DFT results

formula; case; method; remark; adiabatic electron affinity [eV]
gaseous IrCp(C2H4)(CO); name: carbonyl(cyclopentadienyl)(ethylene)iridium; B2GP-PLYP-D3(BJ)//ωB97X-D3(BJ); "not checked against measurements; the ion is at best metastable; a dipole-bound anion wouldn't show in this basis"; -0.45